First-principles data

r²SCAN predicts that an In atom (bonded to 5 O; 3.73 Å from the defect) at an O vacancy (charge +2; the missing O was bonded to 3 In and 1 Ga; nearest metals In at 2.2 Å, In at 2.3 Å, Ga at 2.3 Å, In at 2.7 Å and In at 3.4 Å) in a-InGaZnO₄ model prepared by cooling at 270 K/ps (remark: not checked against measurements; a learned potential made the glass; the structure isn't a minimum in HSE06; without the cell's charged background, about 0.2 eV higher per unit of positive charge; with the core hole its sign may differ) has an initial-state In 1s binding-energy shift (relative to its element's mean in the defect-free film) of 0.43 eV and an initial-state In 1s binding-energy shift (relative to the same atom without the defect) of 0.11 eV.
r²SCAN predicts that an In atom (bonded to 6 O; 3.43 Å from the defect) at interstitial H (charge -1; as H on metal; nearest metals Zn at 1.7 Å, In at 1.9 Å, Ga at 2.4 Å, Zn at 3.2 Å and In at 3.3 Å) in amorphous InGaZnO_x (In/Ga/Zn molar ratio 3/1/2) (remark: not checked against measurements; a learned potential made the glass; usually not the lowest form at this charge; without the cell's charged background, about 0.2 eV higher per unit of positive charge; with the core hole its sign may differ) has an initial-state In 1s binding-energy shift (relative to its element's mean in the defect-free film) of 0.13 eV and an initial-state In 1s binding-energy shift (relative to the same atom without the defect) of -0.09 eV.
r²SCAN gives an In atom (bonded to 6 O; 3.84 Å from the defect) at an O vacancy holding one H (charge +1; as H on metal; the missing O was bonded to 1 In, 1 Ga and 1 Zn; nearest metals Zn at 1.7 Å, In at 2.1 Å, Ga at 2.5 Å, Ga at 3.0 Å and Zn at 3.6 Å) in amorphous InGaZnO_x (In/Ga/Zn molar ratio 2/1/1) (remark: not checked against measurements; a learned potential made the glass; includes a lasting rearrangement of the glass; without the cell's charged background, about 0.2 eV higher per unit of positive charge; with the core hole its sign may differ) an initial-state In 1s binding-energy shift (relative to its element's mean in the defect-free film) of -0.21 eV and an initial-state In 1s binding-energy shift (relative to the same atom without the defect) of 0.39 eV.
r²SCAN gives an In atom (bonded to 5 O; to 6 O without the defect; 2.36 Å from the defect) at an O vacancy (charge +2; the missing O was bonded to 3 In and 1 Zn; nearest metals Zn at 2.3 Å, In at 2.3 Å, In at 2.4 Å, In at 2.7 Å and Zn at 3.1 Å) in amorphous In-Ga-Zn oxide (In:Ga:Zn = 10:1:1) (remark: not checked against measurements; a learned potential made the glass; without the cell's charged background, about 0.2 eV higher per unit of positive charge; with the core hole its sign may differ) an initial-state In 1s binding-energy shift (relative to its element's mean in the defect-free film) of 0.87 eV and an initial-state In 1s binding-energy shift (relative to the same atom without the defect) of 0.69 eV.
r²SCAN predicts that an In atom (bonded to 5 O; 2.70 Å from the defect) at interstitial H (charge -1; as a hydroxyl; nearest metals In at 2.7 Å, In at 2.7 Å, In at 2.7 Å, Ga at 2.8 Å and In at 3.2 Å) in a-In-Ga-O (cation ratio In:Ga = 3:1) (remark: not checked against measurements; a learned potential made the glass; metals trap two of the electrons, and in HSE06 such forms are almost never as stable as charge +1; includes a lasting rearrangement of the glass; without the cell's charged background, about 0.2 eV higher per unit of positive charge; with the core hole its sign may differ) has an initial-state In 1s binding-energy shift (relative to its element's mean in the defect-free film) of 0.06 eV and an initial-state In 1s binding-energy shift (relative to the same atom without the defect) of 0.45 eV.
r²SCAN gives an In atom (neighbours O at 2.11, 2.16, 2.19, 2.19, 2.20 and 2.27 Å; nearest metal Ga at 3.12 Å; 2.08 Å from the defect) at an O vacancy (charge +2; the missing O was bonded to 2 In and 2 Ga; nearest metals In at 2.1 Å, Ga at 2.4 Å, Ga at 2.5 Å, In at 2.5 Å and Ga at 3.6 Å) in a-In-Ga-O (cation ratio In:Ga = 1:2) (remark: not checked against measurements; a learned potential made the glass; without the cell's charged background, about 0.2 eV higher per unit of positive charge; with the core hole its sign may differ) an initial-state In 1s binding-energy shift (relative to its element's mean in the defect-free film) of -0.07 eV and an initial-state In 1s binding-energy shift (relative to the same atom without the defect) of 0.52 eV.
r²SCAN gives an In atom (bonded to 5 O; to 6 O without the defect; 2.42 Å from the defect) at an O vacancy holding one H (charge +1; as H on metal; the missing O was bonded to 1 In and 3 Zn; nearest metals Zn at 2.0 Å, Zn at 2.0 Å, In at 2.4 Å, Zn at 2.4 Å and Zn at 3.2 Å) in a-In-Zn-O (cation ratio In:Zn = 1:3) (remark: not checked against measurements; a learned potential made the glass; without the cell's charged background, about 0.2 eV higher per unit of positive charge; with the core hole its sign may differ) an initial-state In 1s binding-energy shift (relative to its element's mean in the defect-free film) of 0.62 eV and an initial-state In 1s binding-energy shift (relative to the same atom without the defect) of 0.29 eV.
r²SCAN predicts that an In atom (neighbours O at 2.12, 2.15, 2.16, 2.21 and 2.31 Å; H at 1.88 Å; nearest metal In at 3.02 Å; 1.88 Å from the defect) at an O vacancy holding two H (charge 0; as two H on metals; the missing O was bonded to 3 In and 1 Zn; nearest metals In at 1.9 Å, In at 2.5 Å, In at 2.5 Å, Zn at 2.6 Å and In at 3.6 Å) in amorphous InGaZnO_x (In/Ga/Zn molar ratio 5/1/3) (remark: not checked against measurements; a learned potential made the glass; with the core hole its sign may differ) has an initial-state In 1s binding-energy shift (relative to its element's mean in the defect-free film) of -0.45 eV and an initial-state In 1s binding-energy shift (relative to the same atom without the defect) of -0.05 eV.
r²SCAN predicts that an In atom (bonded to 6 O; 3.90 Å from the defect) at an O vacancy holding two H (charge +2; as one H on metal and a hydroxyl; the missing O was bonded to 4 In; nearest metals In at 2.0 Å, In at 2.3 Å, In at 2.4 Å, In at 3.0 Å and In at 3.7 Å) in In₂O₃ (amorphous) (remark: not checked against measurements; a learned potential made the glass; without the cell's charged background, about 0.2 eV higher per unit of positive charge; with the core hole its sign may differ) has an initial-state In 1s binding-energy shift (relative to its element's mean in the defect-free film) of -0.42 eV and an initial-state In 1s binding-energy shift (relative to the same atom without the defect) of 0.17 eV.
r²SCAN predicts that an In atom (with a share of the trapped electrons; neighbours O at 2.03, 2.22, 2.24 and 2.27 Å; nearest metal Ga at 2.69 Å; 1.77 Å from the defect) at an O vacancy (charge 0; the missing O was bonded to 3 In and 1 Ga; nearest metals Ga at 1.4 Å, In at 1.8 Å, In at 2.3 Å, In at 2.9 Å and Ga at 3.7 Å) in amorphous InGaZnO_x (In/Ga/Zn molar ratio 3/2/1) (remark: not checked against measurements; a learned potential made the glass; the structure isn't a minimum in HSE06; with the core hole its sign may differ) has an initial-state In 1s binding-energy shift (relative to its element's mean in the defect-free film) of 0.26 eV and an initial-state In 1s binding-energy shift (relative to the same atom without the defect) of 0.24 eV.
r²SCAN predicts that an In atom (bonded to 6 O; to 5 O without the defect; 3.05 Å from the defect) at interstitial H (charge -1; as a hydroxyl; nearest metals In at 2.6 Å, In at 2.8 Å, In at 2.9 Å, Ga at 3.0 Å and In at 3.1 Å) in amorphous In-Ga-Zn oxide (In:Ga:Zn = 2:2:1) (remark: not checked against measurements; a learned potential made the glass; the structure isn't a minimum in HSE06; metals trap two of the electrons, and in HSE06 such forms are almost never as stable as charge +1; includes a lasting rearrangement of the glass; without the cell's charged background, about 0.2 eV higher per unit of positive charge; with the core hole its sign may differ) has an initial-state In 1s binding-energy shift (relative to its element's mean in the defect-free film) of 0.24 eV and an initial-state In 1s binding-energy shift (relative to the same atom without the defect) of -0.03 eV.
r²SCAN predicts that an In atom (bonded to 4 O; 3.40 Å from the defect) at an O vacancy holding one H (charge +1; as H on metal; the missing O was bonded to 4 Zn; nearest metals Zn at 1.9 Å, Zn at 2.1 Å, Zn at 2.4 Å, Zn at 2.8 Å and Zn at 2.9 Å) in amorphous InGaZnO_x (In/Ga/Zn molar ratio 1/1/4) (remark: not checked against measurements; a learned potential made the glass; without the cell's charged background, about 0.2 eV higher per unit of positive charge; with the core hole its sign may differ) has an initial-state In 1s binding-energy shift (relative to its element's mean in the defect-free film) of -0.12 eV and an initial-state In 1s binding-energy shift (relative to the same atom without the defect) of -0.09 eV.
r²SCAN predicts that an In atom (bonded to 5 O; to 6 O without the defect; 3.40 Å from the defect) at an O vacancy holding one H (charge -1; as H on metal; the missing O was bonded to 2 In and 1 Ga; nearest metals In at 1.4 Å, In at 1.9 Å, Ga at 2.2 Å, In at 3.4 Å and In at 3.4 Å) in amorphous In-Ga oxide (In:Ga = 2:1) (remark: not checked against measurements; a learned potential made the glass; metals trap two of the electrons, and in HSE06 such forms are almost never as stable as charge +1; without the cell's charged background, about 0.2 eV higher per unit of positive charge; with the core hole its sign may differ) has an initial-state In 1s binding-energy shift (relative to its element's mean in the defect-free film) of -0.08 eV and an initial-state In 1s binding-energy shift (relative to the same atom without the defect) of -0.10 eV.
r²SCAN gives an In atom (with a share of the trapped electrons; neighbours O at 2.17, 2.24, 2.39 and 2.42 Å; nearest metal In at 3.04 Å; 3.83 Å from the defect) at interstitial H (charge -1; as a hydroxyl; nearest metals Ga at 2.4 Å, In at 2.6 Å, In at 2.7 Å, In at 2.8 Å and In at 3.2 Å) in amorphous InGaZnO_x (In/Ga/Zn molar ratio 4/1/1) (remark: not checked against measurements; a learned potential made the glass; metals trap two of the electrons, and in HSE06 such forms are almost never as stable as charge +1; includes a lasting rearrangement of the glass; without the cell's charged background, about 0.2 eV higher per unit of positive charge; with the core hole its sign may differ) an initial-state In 1s binding-energy shift (relative to its element's mean in the defect-free film) of 0.45 eV and an initial-state In 1s binding-energy shift (relative to the same atom without the defect) of 0.41 eV.
r²SCAN predicts that an In atom (bonded to 6 O; 3.26 Å from the defect) at an O vacancy (charge +2; the missing O was bonded to 2 In and 2 Ga; nearest metals Ga at 2.0 Å, In at 2.4 Å, In at 3.0 Å, Ga at 3.1 Å and In at 3.3 Å) in a-In-Ga-O (cation ratio In:Ga = 1:5) (remark: not checked against measurements; a learned potential made the glass; includes a lasting rearrangement of the glass; without the cell's charged background, about 0.2 eV higher per unit of positive charge; with the core hole its sign may differ) has an initial-state In 1s binding-energy shift (relative to its element's mean in the defect-free film) of 0.08 eV and an initial-state In 1s binding-energy shift (relative to the same atom without the defect) of 0.02 eV.
r²SCAN gives an In atom (bonded to 5 O; 2.69 Å from the defect) at an O vacancy holding two H (charge 0; as two H on metals; the missing O was bonded to 3 In and 1 Ga; nearest metals Ga at 1.8 Å, In at 2.3 Å, In at 2.7 Å, In at 2.7 Å and In at 3.4 Å) in amorphous InGaZnO_x (In/Ga/Zn molar ratio 3/1/1) (remark: not checked against measurements; a learned potential made the glass; with the core hole its sign may differ) an initial-state In 1s binding-energy shift (relative to its element's mean in the defect-free film) of 0.33 eV and an initial-state In 1s binding-energy shift (relative to the same atom without the defect) of 0.08 eV.
r²SCAN predicts that an In atom (bonded to 6 O; 3.85 Å from the defect) at an O vacancy (charge +2; the missing O was bonded to 3 In and 1 Ga; nearest metals In at 2.0 Å, In at 2.4 Å, In at 2.7 Å, Ga at 2.9 Å and In at 3.2 Å) in amorphous InGaZnO_x (In/Ga/Zn molar ratio 4/2/3) (remark: not checked against measurements; a learned potential made the glass; without the cell's charged background, about 0.2 eV higher per unit of positive charge; with the core hole its sign may differ) has an initial-state In 1s binding-energy shift (relative to its element's mean in the defect-free film) of -0.36 eV and an initial-state In 1s binding-energy shift (relative to the same atom without the defect) of 0.11 eV.
r²SCAN gives an In atom (bonded to 5 O; to 6 O without the defect; 3.70 Å from the defect) at interstitial H (charge +1; as a hydroxyl; nearest metals Zn at 2.3 Å, Zn at 2.4 Å, Ga at 2.5 Å, In at 2.9 Å and In at 2.9 Å) in amorphous InGaZnO_x (In/Ga/Zn molar ratio 2/1/3) (remark: not checked against measurements; a learned potential made the glass; without the cell's charged background, about 0.2 eV higher per unit of positive charge; with the core hole its sign may differ) an initial-state In 1s binding-energy shift (relative to its element's mean in the defect-free film) of 0.16 eV and an initial-state In 1s binding-energy shift (relative to the same atom without the defect) of 0.09 eV.
r²SCAN gives an In atom (bonded to 5 O; to 6 O without the defect; 2.58 Å from the defect) at an O vacancy holding one H (charge +1; as H on metal; the missing O was bonded to 3 In; nearest metals In at 2.1 Å, In at 2.1 Å, In at 2.6 Å, In at 3.3 Å and Zn at 3.5 Å) in amorphous InGaZnO_x (In/Ga/Zn molar ratio 2/1/2) (remark: not checked against measurements; a learned potential made the glass; without the cell's charged background, about 0.2 eV higher per unit of positive charge; with the core hole its sign may differ) an initial-state In 1s binding-energy shift (relative to its element's mean in the defect-free film) of 0.49 eV and an initial-state In 1s binding-energy shift (relative to the same atom without the defect) of 0.24 eV.
r²SCAN predicts that an In atom (neighbours O at 2.07, 2.08 and 2.10 Å; H at 1.71 Å; nearest metal In at 3.15 Å; 1.71 Å from the defect) at an O vacancy holding one H (charge +1; as H on metal; the missing O was bonded to 4 In; nearest metals In at 1.9 Å, In at 2.3 Å, In at 2.3 Å, In at 2.4 Å and In at 3.8 Å) in amorphous InGaZnO_x (In/Ga/Zn molar ratio 5/1/6) (remark: not checked against measurements; a learned potential made the glass; without the cell's charged background, about 0.2 eV higher per unit of positive charge; with the core hole its sign may differ) has an initial-state In 1s binding-energy shift (relative to its element's mean in the defect-free film) of 0.54 eV and an initial-state In 1s binding-energy shift (relative to the same atom without the defect) of 0.52 eV.
r²SCAN predicts that an In atom (bonded to 6 O; 3.79 Å from the defect) at an O vacancy holding two H (charge 0; as two H on metals; the missing O was bonded to 3 In; nearest metals In at 2.0 Å, In at 2.1 Å, In at 2.3 Å, In at 2.8 Å and In at 3.3 Å) in a-In-Zn-O (cation ratio In:Zn = 5:1) (remark: not checked against measurements; a learned potential made the glass; with the core hole its sign may differ) has an initial-state In 1s binding-energy shift (relative to its element's mean in the defect-free film) of -0.02 eV and an initial-state In 1s binding-energy shift (relative to the same atom without the defect) of -0.14 eV.
r²SCAN gives an In atom (bonded to 5 O; 3.02 Å from the defect) at an O vacancy holding one H (charge +1; as H on metal; the missing O was bonded to 1 In and 3 Zn; nearest metals Zn at 1.9 Å, Zn at 2.0 Å, Zn at 2.1 Å, Zn at 2.7 Å and In at 3.0 Å) in a-In-Zn-O (cation ratio In:Zn = 1:1) (remark: not checked against measurements; a learned potential made the glass; includes a lasting rearrangement of the glass; without the cell's charged background, about 0.2 eV higher per unit of positive charge; with the core hole its sign may differ) an initial-state In 1s binding-energy shift (relative to its element's mean in the defect-free film) of 0.13 eV and an initial-state In 1s binding-energy shift (relative to the same atom without the defect) of 0.06 eV.